Computed values

solid C16H48SeSi8 (SMILES C[Si](C)(C)[Si]1([Si](C)(C)C)[Se][Si]([Si](C)(C)C)([Si](C)(C)C)[Si](C)(C)[Si]1(C)C), P2/c phase, molecular solid, 2 formula units in each primitive cell by rev-vdW-DF2 → volumetric mass density 1.158 g/cm³, unique-axis lattice constant 8.552 Å
Rh (rhodium metal) [No. 225], randomly placed Ga atoms on Rh sites, concentration of 2.9 per 100 host sites by PBEsol → mass per unit volume 12.6 g/cm³, relative volume difference from the pristine crystal with the same number of sites (uncertain by 0.5 percentage points or more) 0.1 %
solid Cr(C5H5)(allyl)(CO)2, molecular crystal, space group P21/c, 8 formula units per primitive cell, an ordered model of a disordered crystal by rev-vdW-DF2 → volumetric mass density 1.601 g/cm³, unique-axis lattice constant 12.889 Å, frequency of the lowest optical mode at the Γ point 14 cm-1
CuAl2 (copper dialuminide) [No. 140], randomly placed Ga atoms on Al sites, c = 6.2/100 per lattice site, or 9% relative to Al sites only by PBEsol → mass per unit volume 4.78 g/cm³, relative volume difference from the pristine crystal with the same number of sites (uncertain by 0.5 percentage points or more) 0.3 %
amorphous Ni30Al45O25, melt-quenched by PBEsol (remark: its elements have begun to separate, so it may depend on the cell's size; a learned potential made the glass) → gravimetric density 4.51 g/cm³
N-doped m-Hf0.5Zr0.5O2 (P21/c), 3.12% of anion sites substituted, with 1.56% compensating O vacancies, epitaxial constraint: polar phase (111), biaxial strain 0%, orientation of lowest energy for this phase, 1 SQS, Hf16Zr16O61N2 by r²SCAN+rVV10 (remark: the monoclinic phase is strongly distorted) → mass per unit volume 7.817 g/cm³, effective polar phonon frequency ω_eff 287 cm-1
polar orthorhombic (Pca21) Hf0.5Zr0.5O2 with Y on 6.25% of the cation sites and Cl on 3.12% of the anion sites, stress-free, one quasi-random Hf15Zr15Y2O62Cl2 cell by r²SCAN+rVV10 → mass per unit volume 7.971 g/cm³, effective polar phonon frequency ω_eff 298 cm-1
solid Lu(hmds)(C5Me5)2, hypothetical P-3 molecular crystal with 6 formula units in the primitive cell, packing taken from the La analog by rev-vdW-DF2 → volumetric mass density 1.482 g/cm³, lattice constant a 17.276 Å, lattice constant c 15.762 Å